{"compound": "HCHO* → CH2* + O* on Ru(0001) with 1.9 chd per nm²", "system": "1.59 nm² cell, chd: 1,3-cyclohexadiene", "method": "rev-vdW-DF2", "remark": "this method missed its lab check on clean surfaces' barriers; any barrier to entering the layer is left out", "transition-state energy relative to the gas-phase reactant [eV]": -0.56}
{"compound": "a Si vacancy with added H near the interface of Si3N4 on Si(001)", "system": "1.2 Å into the Si from interface 1", "method": "HSE06", "remark": "one site in one model; one charge is only metastable; includes a wider rearrangement of the stack; this method missed its lab check", "thermodynamic transition level ε(-1/-2) relative to the Si valence band maximum [eV]": 3.88, "thermodynamic transition level ε(-1/-3) relative to the Si valence band maximum [eV]": 3.22}
{"compound": "MoSe2 (2H polytype, P63/mmc) containing 6.7×10²⁰ Re atoms per cm³ on 4.17% of its Mo lattice sites", "system": "non-SOC calculation, bulk layered phase, ordered array of charge-neutral dopants, undoped lattice constants from r2SCAN+rVV10", "method": "HSE06 on r²SCAN+rVV10 geometries", "remark": "this method missed its lab check", "conductivity effective mass along c (pristine host, rigid-band model, same electron density) [mₑ]": 0.558, "m*_opt ⊥ c (undoped host, rigid bands, same n) [mₑ]": 0.662}
{"compound": "hydrogenated amorphous carbon (a-C:H) with 36% H", "method": "r²SCAN+rVV10", "remark": "the glass is a bond-switching model", "computed gap including Urbach-type tail states [eV]": 2.41}
{"compound": "gas-phase TaHI4···BH3 adduct formed prior to ligand exchange to TaH2I3 and BH2I", "system": "spin singlet", "method": "ωB97X-D3(BJ)", "Mayer bond order of the extra hydrogen–boron bond connecting the two reactant fragments": 0.58, "net Hirshfeld charge on the first reactant moiety [e]": 0.07}
{"compound": "MoN", "space_group": "Pnma", "system": "Br migration by the interstitial mechanism, at rest Br takes a site of N and pushes that atom out, in the fastest direction, along [010], under 1 bar of Br2, as if the solution stayed dilute and no compound formed", "method": "PBEsol + harmonic transition-state theory on rescaled r²SCAN geometries and vibrations", "remark": "not checked against measurements; the defect's cell may have distorted, which slightly raises its energy; the small cell strains the interstitial, raising its energy; the small cell strains the saddle, raising its energy; the barrier along one axis is at rougher settings; one hop wasn't confirmed by a DFT saddle, so a barrier may be higher; a lower path may have been missed", "log10 permeability in atoms/(m·s) at 100 °C": -158.1, "log10 permeability in atoms/(m·s) at 400 °C": -80.3, "log10 permeability in atoms/(m·s) at 800 °C": -44.1}
{"compound": "[TeOF(OH)2]⁻ anion in water", "system": "seesaw, S = 0", "method": "B3LYP-D4/C-PCM with no outer waters", "Te–F bond distance [Å]": 2.138, "tellurium–oxo bond distance [Å]": 1.851, "minimum Te–OH bond distance [Å]": 2.011, "greatest tellurium–oxygen distance to coordinated OH⁻ [Å]": 2.080}
{"compound": "ordered Hf0.5Zr0.5O2", "space_group": "P21, no. 4", "system": "Pb_Hf center, alloy with ordered site occupancies", "method": "HSE06", "shortest Pb–O bond length, q = 0 [Å]": 2.07, "lead displacement from the lattice site in the 0 charge state [Å]": 0.05, "shortest Pb–O bond length, q = -2 [Å]": 2.25, "lead displacement from the lattice site in the -2 charge state [Å]": 0.13}
{"compound": "one adsorbed W atom on a (111)-oriented Rh substrate compressed by 1.5% along both in-plane directions", "method": "r²SCAN+rVV10", "remark": "this method missed its lab check on metal adatoms; the slab's magnetism may be an artefact", "adsorption energy relative to the free atom (negative = bound) [eV]": -6.211}
{"compound": "tetragonal rutile tin(IV) oxide", "system": "F_O–In_Sn complex, minimum-energy configuration at every charge state", "method": "HSE06", "remark": "not checked against measurements", "V_rel (q = 0) [Å^3]": 4.7, "dE_f/dε for biaxial strain in the (001) plane, tension positive, q = 0 [meV/%]": -64, "strain derivative of the defect formation energy under uniaxial tension along [100], charge state 0 [meV/%]": -13}
{"compound": "gas-phase addition Mo((CH3)3CN)2(N(CH3)2)2 + SiH4 → Mo((CH3)3CNH)((CH3)3CN)(N(CH3)2)2(SiH3)", "method": "ωB97X-D3(BJ)", "singlet TS entropy relative to isolated reactants (T = 298 K, p = 1 bar) [J/(mol K)]": -159.4, "ZPVE term in the enthalpy barrier for the singlet channel with respect to infinitely separated reactants [kJ mol⁻¹]": 5.2}
{"compound": "SiH3CH3(ads) → SiH2CH3(ads) + H(ads) on Si-terminated TaSi2(10-12), CH3-precovered at 7.9 nm⁻²", "system": "lateral cell area: 1.53 nm²", "method": "rev-vdW-DF2", "remark": "this method missed its lab check on clean surfaces' barriers; the surface itself rearranges; the layer rearranges into a lower form than its reference; an adsorbed state may be short-lived; the layer has a lower arrangement that the search missed; counts from the reactant's rearranged layer; the top may be too high, as its layer is in a higher form than the reactant's; only an estimate, as no saddle converged", "activation energy from the adsorbed reactant [eV]": 0.23}